hydrogen-transfer step HCOOH* + Me-amd* → HCOO* + HMe-amd* over Ru(10-15), HMe-amd: N,N'-dimethylacetamidine, Me-amd: N,N'-dimethylacetamidinate / harmonic transition-state theory on rev-vdW-DF2 (remark: this method missed its lab check on barriers) / base-10 logarithm of the per-site forward rate constant in s⁻¹ at 200 °C and unit coverages 6.6 / base-10 logarithm of the per-site forward rate constant in s⁻¹ at 300 °C and unit coverages 7.7 / base-10 logarithm of the per-site forward rate constant in s⁻¹ at 400 °C and unit coverages 8.5 / log₁₀(k_−1/s⁻¹), reverse step, per site with θ = 1 for each reacting adsorbate, T = 300 °C 1.7
zinc-blende gallium(III) arsenide, P diffusing interstitially, path: the lowest for long-range travel, charge +1 / PBEsol (remark: a rival form or path lies close; the same calculation in r2SCAN missed its lab check) / activation volume for migration (positive when the barrier increases with pressure) -1.0 Å³ / rate of change of the diffusion barrier with equibiaxial tensile strain in the (001) plane, lowest value over orientations -18 meV/% / rate of change of the diffusion barrier with equibiaxial tensile strain in the (001) plane, highest value over orientations 36 meV/% / minimum strain derivative of the migration barrier over orientations, uniaxial stress along [110] (tensile strain positive) -43 meV/% / max. dE_m/dε over orientations (uniaxial stress ∥ [110], tensile ε > 0) 35 meV/%
amorphous indium zinc oxide with an atomic In:Zn ratio of 1:3, Zn atom (bonded to 4 O; 1.88 Å from the defect) at an O vacancy (charge +2; the missing O was bonded to 1 In and 3 Zn; nearest metals Zn at 1.9 Å, In at 2.6 Å, Zn at 2.7 Å, Zn at 2.7 Å and Zn at 3.1 Å) / r2SCAN (remark: not checked against measurements; a learned potential made the glass; without the cell's charged background, about 0.2 eV higher per unit of positive charge; with the core hole its sign may differ) / initial-state Zn 1s binding energy relative to the average for zinc in the defect-free film 0.67 eV / initial-state chemical shift of the Zn 1s XPS binding energy from the same atom's defect-free value 0.49 eV
a-Si3N4 with 4.3 NH2/nm² and 4.3 NH/nm², RuO4 adsorbed on a full inhibitor layer of butylamine (bound by BuNH2 → C4H11N*; 1.7 per nm²), less one molecule per cell,, 1.16 nm² cell / HSE06-D3(BJ)//r²SCAN+rVV10 (remark: not checked against measurements; a better pose may have been missed; one patch of a glass that a learned potential made; the adsorbed precursor is ionized, so this holds only at about one per cell; the slab has a lower form) / molecular E_ads, negative for exothermic adsorption -0.79 eV
single gas-phase pair of neutral B and I atoms, lowest electronic state found, relative to the separate atoms / scalar-relativistic LDA (remark: not checked against measurements; the basis may hold a barely bound electron too tightly) / interatomic potential at 0.15 Å 8741.5 eV
Cu substituting for Ga, with H added, near the a-Al2O3/a-InGaZnO4 interface, 1.9 Å into the amorphous InGaZnO4 from interface 1 / r2SCAN (remark: one site in one model; one charge is only metastable; the glass itself may hold the carrier; includes a wider rearrangement of the stack; its depth differs with its charge; the same calculation in HSE06 missed its lab check) / defect level (+2/+1) above E_V of a-InGaZnO4 -0.72 eV
gas-phase reaction TaEtCl4 → TaHCl4 + C2H4 / transition-state theory on r²SCAN-D4//PBE0-D3(BJ) (remark: not checked against measurements; the saddle lies below the separated products) / log10(k∞/s⁻¹) at 200 °C 0.3 / log10(k∞/s⁻¹) at 300 °C 2.5 / log10(k∞/s⁻¹) at 400 °C 4.1
Mo(110) slab with a p(2×1) array of O adatoms in threefold-coordinated hollows (½ monolayer), surface Mo atom (bonded to O, H and 10 Mo, and to F of the adsorbate; 1.2 Å below the adsorbate-free surface's top heavy atom) beside reacted HF (split into F (on Mo) and H (on Mo)), coverage 0.89 per nm² / r²SCAN ΔSCF on r²SCAN+rVV10 geometries (remark: its lab check passed, but had no case like this; other products may be lower) / binding energy E_b of the molybdenum 3d5/2 level with respect to the Fermi energy after calibration to one experimental line 228.10 eV / Mo 3d5/2 binding energy shift relative to the substrate peak 0.20 eV / initial-state contribution to the Mo 3d5/2 core-level shift relative to the substrate peak 0.37 eV / final-state component of the Mo 3d5/2 CLS (referenced to the substrate line) -0.17 eV
single gas-phase pair of neutral Ti and Te atoms, lowest electronic state found, relative to the separate atoms / scalar-relativistic LDA (remark: not checked against measurements) / interatomic potential at 0.6 Å 1051.6 eV / interatomic potential at 0.7 Å 613.5 eV / interatomic potential at 0.8 Å 383.4 eV / interatomic potential at 0.9 Å 252.0 eV / interatomic potential at 1 Å 168.6 eV / interatomic potential at 1.1 Å 112.6 eV
a-SiO2 with OH:Si = 1:6 (Si36O75H6 cell), one HF molecule, at one cell's bottleneck, in a ring of 9 Si and 9 O atoms, centred 2.17 Å from the nearest atom of the undisturbed glass, closest contact H to O 1.73 Å / rev-vdW-DF2 on r²SCAN+rVV10 geometries (remark: not checked against measurements; the glass is a bond-switching model) / activation energy of permeability (peak of the lowest-barrier path across the glass, gas-phase reference) -0.02 eV / energy barrier for diffusion along the easiest path through the glass (highest point minus lowest-energy site) 0.59 eV
perovskite BaSnO3, (001) film at +3% biaxial strain, space group Fmmm, pseudocubic axes a ≤ b / r²SCAN+rVV10 (remark: this method missed its lab check; its symmetry isn't settled; r2SCAN+rVV10 missed a lab check of how strain shifts anatase's soft mode) / frequency of the soft mode polarized along a 119 cm-1 / b-axis soft-mode frequency 119 cm-1 / frequency of the c-polarised soft phonon 122 cm-1 / proportion of the ionic dielectric response along a arising from the soft phonon 0.39 / soft-mode fraction of the ionic dielectric constant along b 0.39 / c-axis soft-mode contribution normalized to the c-axis ionic dielectric constant 0.44
a-InGaZnO (In:Ga:Zn = 2:1:1), Zn atom (bonded to 3 O; to 4 O without the defect; 2.80 Å from the defect) at interstitial H (charge -1; as a hydroxyl; nearest metals In at 2.5 Å, In at 2.7 Å, Zn at 2.8 Å, Zn at 2.8 Å and In at 2.9 Å) / LAK on r²SCAN geometries (remark: such values missed their lab check; a learned potential made the glass; the structure isn't a minimum in HSE06; metals trap two of the electrons, and in HSE06 such forms are almost never as stable as charge +1; includes a lasting rearrangement of the glass) / C_Q(⁶⁷Zn) 15.2 MHz
Ru in the fcc-Cu Σ9(111)/(-1-15)[1-10] asymmetric tilt GB, one solute atom per 1.00 nm² / RPBE (remark: only its sign in r2SCAN was checked against measurements) / Rice-Wang change in work of separation per solute atom, solute left in its as-cleaved position (negative if embrittling) 0.44 eV
c-[CH(O)CH2CH2CHCHCH]* + O* → c-[CCHCH(O)CH2CH2CH]* + OH* on W(110) / harmonic transition-state theory on RPBE//rev-vdW-DF2 / base-10 logarithm of the per-site forward rate constant in s⁻¹ at 200 °C and unit coverages -1.9 / base-10 logarithm of the per-site forward rate constant in s⁻¹ at 300 °C and unit coverages 0.7 / base-10 logarithm of the per-site forward rate constant in s⁻¹ at 400 °C and unit coverages 2.6 / log₁₀(k_−1/s⁻¹), reverse step, per site with θ = 1 for each reacting adsorbate, T = 300 °C 6.5
413 MAX phase Ti4AlN3, r2SCAN structure / r²SCAN + Boltzmann transport with a constant mean free path (remark: not checked against measurements) / Δρ_⊥/ρ_0 (orbital, averaged over three axes, Bλ = 100 T·nm) 4.9 % / Δρ_⊥/ρ_0 (orbital, averaged over three axes, Bλ = 1000 T·nm) 120 % / longitudinal orbital MR ratio [ρ(B) − ρ(0)]/ρ(0) at Bℓ = 100 T nm, three-axis mean 1.2 % / longitudinal orbital MR ratio [ρ(B) − ρ(0)]/ρ(0) at Bℓ = 1000 T nm, three-axis mean 21 %
a free-standing (001) film of 6 cation layers cut from polar orthorhombic (Pca21) ZrO2, polar axis c, 1×2 cell, with 2 × (OH⁻ added on the positive face and H⁺ added on the negative face), doped with 1 Sr for Zr and 1 O vacancy per 53 Å² cell, dopants in the outermost cation layer at the polarization's positive face / r²SCAN+rVV10 (remark: not checked against measurements) / dopant formation energy with rock-salt SrO as source and monoclinic ZrO2 as sink -1.188 eV per Sr